sodium carbonate (C2/m, no. 12) by r2SCAN meta-GGA → ρ 2.61 g/cc, energy relative to competing phases -234 meV per atom, atomisation energy per atom 4.92 eV per atom [measured: density = 2.53 g/cm³ (specific gravity), cohesive energy = 2809.5 kJ/mol (298 K)]
Pt6NbTi (P4/mmm, no. 123), without spin polarization by r2SCAN meta-GGA → ρ 17.69 g/cc, atomisation energy per atom 6.45 eV per atom, density of states at the Fermi level 0.498 per eV per atom
Ca2ErCu3 (Amm2) by r2SCAN meta-GGA → ρ 5.23 g/cc, density of states at the Fermi level 0.644 per eV per atom
InHoCl6 (R-3, no. 148) by r²SCAN+rVV10 → ρ 4.02 g/cc, energy relative to competing phases 35 meV per atom